Simulation summary

CsRbSnBr2Cl4 (I-4m2) / TPSS (remark: doubtful: it includes the strain energy of another functional's geometry) / ΔE_mix vs. F-43m CsRbSnBr6 and F-43m CsRbSnCl6 3.047 meV per atom